Calculated properties

formula	system	theory	remark	shortest bond from adsorbate S to surface Co [Å]
COS adsorbed on bare Co(0001)	coverage 1.19 per nm², intact	rev-vdW-DF2	at best metastable, as a reacted form is lower in r2SCAN+rVV10	2.31